Simulation summary

clean Si₀.₂₅Ge₀.₇₅(001)-(2×1) surface, band of the rock of SiH2 bonded to C and Si (mixed with the motion of the slab's own bonds; one mode per cell) at the reacting site after the step SiH3CH3(g) → SiH2CH3* + H* (at the two atoms of one dimer (bare Si and bare Si)), cell area 2.5 nm² by r2SCAN+rVV10 (remark: the product may have lower forms) → contribution of the assigned motion to the band 54 %
B and Y co-doped wurtzite AlN (4.17% and 4.17% of cation sites, respectively), zero stress, one Al₄₄B₂Y₂N₄₈ SQS supercell, best unconstrained minimum-energy path found for switching 48 f.u. by DFT-LDA (remark: not checked against measurements) → energy barrier to polarisation reversal, ΔEb 79.2 meV per formula unit
non-crystalline Ga-Zn oxide of metal composition Ga:Zn = 2:1, Ga atom (bonded to 5 O; 3.55 Å from the defect) at an O vacancy with one H 3.5 Å away (charge -1; as H on metal; the missing O was bonded to 2 Ga and 1 Zn; the metals nearest to the vacant site are Ga at 1.3 Å, Ga at 1.8 Å, Zn at 2.1 Å, Ga at 3.2 Å and Ga at 3.5 Å) by LAK on r2SCAN geometries (remark: such values missed their lab check; a learned potential made the glass; metals trap two of the electrons) → ⁷¹Ga quadrupolar coupling constant C_Q -23.7 MHz
β-Si₃N₄(0001) with a mixed termination of 6.0 NH₂ nm⁻² and 6.0 NH nm⁻², etch step (*N)2(*NH)SiBr + HF(g) + H2O(g) → (*N)2(*NH)SiF + HBr(g) + H2O(g) (HF replacing Br, with H2O as the proton's relay), 1.50 nm² surface cell by r2SCAN+rVV10 (remark: this method missed its lab check on barriers; a higher saddle may lie on the way; a proton is already shared or passed in the adsorbed state; the saddle covers only part of the step) → activation energy Ea with respect to the adsorbed reactant state 1.75 eV
amorphous InGaZnO₄ surface with 6.9 OH groups per nm², band of the antisymmetric Zn-O stretch of O bonded to Hf and two Zn (one mode per cell) at the reacting site after the step O-H* + O-HfCl3* → (O)2HfCl2* + HCl (earlier: HfCl4 binds at O-H and loses Cl as HCl), cell area 1.2 nm² by r2SCAN+rVV10 (remark: not checked against measurements; one small patch, and a learned potential made the glass; the product may have lower forms; less sure, as it couples to atoms that were held) → IR intensity per cell with the field normal to the surface 1.7 km/mol
Al₂O₃ (amorphous) between the (110) faces of two molybdenum electrodes, Al atom (bonded to 5 O at 1.80 to 1.99 Å; 5.0 Å into the amorphous Al2O3 from the electrode's outer plane) in a stack by PBEsol ΔSCF on r2SCAN geometries (remark: atoms' shifts narrowly missed their lab check; one small model of the interface; the stack has a lower, rebuilt form; the shift's zero is unsure by a few tenths of an eV; the frozen core made Al's shifts 12% off in test molecules) → Al 2p binding energy shift relative to the average in amorphous Al₂O₃ at 3 to 5.5 Å from the metal 0.15 eV, initial-state term of ΔEB(Al 2p) relative to the mean EB at 3–5.5 Å from the metal in the a-Al₂O₃ 0.19 eV, electronic relaxation contribution to the Al 2p BE shift vs. the average over aluminum atoms 3 to 5.5 Å from the metal in amorphous Al₂O₃ -0.04 eV
gaseous Zr(SiMe3)(OMe)3, name: trimethoxo(trimethylsilyl)zirconium by binary-encounter-Bethe (BEB) theory on Hartree-Fock orbitals with an ωB97M-V threshold (remark: not checked against measurements) → total electron-impact ionization cross section at 8 eV 0.148 Å², total electron-impact ionization cross section at 10 eV 0.805 Å², total electron-impact ionization cross section at 12 eV 1.60 Å², total electron-impact ionization cross section at 15 eV 4.23 Å², total electron-impact ionization cross section at 20 eV 10.5 Å², total electron-impact ionization cross section at 30 eV 19.8 Å²
amorphous indium gallium zinc oxide with an atomic ratio of In:Ga:Zn = 3:1:1, In atom (bonded to 6 O; 3.67 Å from the defect) (the higher in coupling of 2 such) at an O vacancy with one H 2.7 Å away (charge -1; as H on metal; the missing O was bonded to 2 In and 1 Ga; the metals nearest to the vacant site are In at 1.5 Å, Ga at 1.7 Å, In at 2.9 Å, Zn at 3.2 Å and In at 3.3 Å) by HSE06 on r2SCAN geometries (remark: such values missed their lab check, which had only other elements; a learned potential made the glass; metals trap two of the electrons, and in HSE06 such forms are almost never as stable as charge +1; includes a lasting rearrangement of the glass) → C_Q(¹¹⁵In) 254 MHz
clean (110) surface of molybdenum, W atom (in C10H24N3W; bonded to 3 N, and to Mo of the surface) of reacted W(NtBu)2(NMe2)2 (split into C10H24N3W (on Mo) and C2H6N (on Mo)), coverage = 0.65/nm2 by r2SCAN ΔSCF on r2SCAN+rVV10 geometries (remark: its lab check passed, but had no case like this; its calibration, in a metal, may not carry over; other products may be lower; less sure for a transition metal in a compound) → W 4f7/2 core-level binding energy (CLBE, Fermi-level reference, aligned to one measured peak) 31.94 eV
monoclinic ZrO₂, Se_O defect, oxygen site having 4 zirconium neighbours, mean distance 2.21 Å, excess of spin-up over spin-down worth 0 μB at charge +6 and 1 μB at charge +5, charge +6 relaxed to a metastable form by r²SCAN (remark: it has rearranged away from the named sites; one charge is never the lowest (negative U); an unsure charge correction; this method missed its lab check) → transition level ε(6+/5+) measured from the VBM 0.02 eV, transition level ε(6+/5+) measured down from the CBM 4.14 eV
Li-doped antipolar orthorhombic Pbca HfO₂ with 6.25% Li on the cation sites and 4.69% charge-compensating O vacancies on the O sites, fully relaxed, single Hf₃₀Li₂O₆₁ SQS by GGA-PBEsol (remark: not checked against measurements) → calculated band gap Eg (counting any defect levels) 3.96 eV
C-type Y₂O₃, F_O–N_O center, charge -1, spin 1/2, about C1 symmetry, nucleus: O with 4 Y at 2.21 to 2.29 Å, 2.25 Å from the atom with the most spin by HSE (remark: this charge is never the stable one) → ¹⁷O hyperfine coupling (Axx + Ayy + Azz)/3 -14.4 MHz, ¹⁷O dipolar hyperfine coupling T (A∥ = a_iso + 2T) -3.64 MHz, Voronoi atomic spin population ρ 0.068 electrons, site-projected net spin of s character (PAW sphere) 0.002 electrons, p-orbital spin population in the atom's PAW sphere 0.014 electrons
Ti interstitial in a-SiO₂, charge state +3, averaged over the lowest-energy site in each cell by r²SCAN (remark: this method missed its lab check; a learned potential made the glass) → dNN of Ti 1.81 Å
TiC (Fm-3m), Rh on C's site, rich limits set by the pure elements or spontaneous vacancies, ignoring other compounds by PBEsol on r2SCAN geometries (remark: not checked against measurements) → Rh impurity formation energy in the Ti-rich limit, referenced to bulk Rh 4.40 eV, Rh impurity formation energy in the C-rich limit, referenced to bulk Rh 5.07 eV
intermetallic Ni₂Al₃ (P3̄m1, trigonal), bound S–vacancy pair, with the vacancy on the Ni site,, nearest neighbors of S: 7 Al by r2SCAN+rVV10 on rescaled r2SCAN geometries (remark: not checked against measurements; the lowest interstitial has a host atom off its site, which may take a high barrier to reach; in the undisturbed crystal it would dissolve less, bind to vacancies more strongly and perhaps move faster) → Eb of interstitial S to the vacancy (no ZPE, Eb > 0 for attraction) 1.39 eV, S–vacancy binding energy (relative to interstitial S, positive for attraction, with r2SCAN ZPE correction) 1.39 eV
reaction Ni(CH2CHCH2)(Cp)* → Ni(cyclo[CCHCHCHCH])(CH2CHCH2)* + H* on Ni/Si-terminated NiSi(111) precovered with 1.7 CH2CHCH2 per nm², surface cell area 1.16 nm² by harmonic transition-state theory on r2SCAN+rVV10//rev-vdW-DF2 (remark: the same calculation in rev-vdW-DF2 missed its lab check on clean surfaces' barriers; the barrier may be far too high, as the path may not begin at the reactant's lowest pose; may be too fast, as any rise to the separated fragments isn't counted) → log10 k_fwd (s⁻¹) at 200 °C 4.8, log10 k_fwd (s⁻¹) at 300 °C 6.2, log10 k_fwd (s⁻¹) at 400 °C 7.2, log10 of the reactive sticking probability at 300 °C, assuming no blocking by the layer 0.0
silicon vacancy near the interface of SiO₂ with the (001) surface of relaxed Si₀.₅Ge₀.₅, 8.9 Å inside Si₀.₅Ge₀.₅ measured from interface 2, 2 Ge + 2 Si first neighbours, Fermi energy at the top of the Si₀.₅Ge₀.₅ valence band, μ_Si referenced to Si by HISS (remark: one site in one model; a nearby site is lower; a lower state of another sort isn't counted; not checked against measurements) → formation energy (q = -3) 6.96 eV
gas-phase formation of GeH₂I₂ and H₂ from GeH₃I and HI by protonolysis by transition-state theory with Eckart tunneling on ωB97M-V//ωB97X-D3(BJ) (remark: this method missed its lab check on rates) → log10 k_HPL at 100 °C (k in cm³/molecule/s) -34.6, log10 k_HPL at 200 °C (k in cm³/molecule/s) -30.0, log10 k_HPL at 300 °C (k in cm³/molecule/s) -27.0, log10 k_HPL at 400 °C (k in cm³/molecule/s) -24.8
ligand redistribution GaH(C₂H₅)₂(g) + SiH₄(g) → GaH₂(C₂H₅)(g) + SiH₃CH₂CH₃(g) by PW6B95-D3(BJ)//ωB97X-D3(BJ) (remark: not checked against measurements) → enthalpy of reaction at 298 K -11.5 kJ mol⁻¹
chlorine transfer to the surface (CoCl₂* → CoCl* + Cl*) on Si-terminated CoSi₂(111) with an initial Si adatom density of 16.1 nm⁻², surface cell area 1.12 nm² by harmonic transition-state theory on r2SCAN+rVV10//rev-vdW-DF2 (remark: the same calculation in rev-vdW-DF2 missed its lab check on clean surfaces' barriers) → common logarithm of the rate constant of the back reaction in s⁻¹ per site, at 300 °C and unit coverages 3.0, log10 γ at 300 °C, γ = reaction probability per gas-surface collision 0.0
o-HfO₂ (Pca2₁, orthorhombic), W_Hf defect, charge -3, spin 1/2, about C1 symmetry, nucleus: Hf with 7 O at 2.06 to 2.20 Å, 3.48 Å from the atom with the most spin by PBEsol on HSE06 geometries (remark: hardly checked against measurements for such a metal; the electron may be partly the host's own; the isotropic part lacks core polarization) → ¹⁷⁷Hf Fermi contact hyperfine interaction 14.2 MHz, dipolar ¹⁷⁷Hf hyperfine coupling constant T (A∥ = a_iso + 2T) 0.42 MHz
amorphous indium gallium zinc oxide with an atomic ratio of In:Ga:Zn = 4:2:3, O atom (neighbours Ga at 1.84 Å (which has 3 O), In at 2.17 Å (6 O), In at 2.19 Å (6 O), Zn at 2.49 Å (5 O); 2.72 Å from the defect) at an O vacancy holding one H (charge 0; as H on metal; the missing O was bonded to 1 In, 1 Ga and 2 Zn; nearest metals Zn at 1.8 Å, Ga at 1.9 Å, Zn at 2.1 Å, In at 2.6 Å and Zn at 3.3 Å) by r²SCAN (remark: not checked against measurements; a learned potential made the glass; it may ionize in a larger cell; this form is never the stable one in HSE06) → oxygen-17 isotropic hyperfine coupling (HFC) -72.8 MHz, principal ¹⁷O hyperfine coupling constant of smallest magnitude -65.3 MHz, intermediate-magnitude principal value of the ¹⁷O hyperfine tensor -65.5 MHz, principal ¹⁷O hyperfine coupling constant of largest magnitude -87.4 MHz
alpha-Al2O3 (R-3c), vacancy of O next to a vacancy of O, net spin 1 μB at charge +3 and 0 μB at charge +2 by r²SCAN (remark: one charge is never the lowest (negative U); a lower electronic state was found; the pair isn't bound at some charges; such energies were too low in their lab check) → vertical emission energy for radiative capture of an electron by the defect in charge state +3 3.90 eV, vertical photoionisation energy for electron release from charge state +2 6.54 eV, vertical emission energy for radiative capture of a hole by the defect in charge state +2 0.61 eV, Franck-Condon photoionization energy for hole release from charge +3 3.25 eV
W (Pm3̄n, cubic), Ni hopping between interstitial positions by RPBE on r2SCAN geometries (remark: not checked against measurements) → highest saddle-point energy along the Ni diffusion path relative to bulk Ni 5.20 eV